InAs in F-43m, slip by 1/2[1-10] on (111), in the shuffle set, under 2% tensile biaxial strain in the plane by HSE06 on r²SCAN geometries (remark: not checked against measurements; the cell has little or no gap) -> unstable stacking fault energy (relaxed only along the normal) 948 mJ/m²
an isolated pair of neutral Xe and Re atoms, lowest electronic state found, classical scattering by the repulsive part of the potential, Re striking Xe at rest, by laboratory energy by scalar-relativistic r²SCAN (remark: not checked against measurements) -> nuclear stopping cross section (at 242 eV) 694 eV Å², nuclear stopping cross section (at 725 eV) 1350 eV Å², nuclear stopping cross section (at 2418 eV) 2560 eV Å², nuclear stopping cross section (at 7255 eV) 4310 eV Å²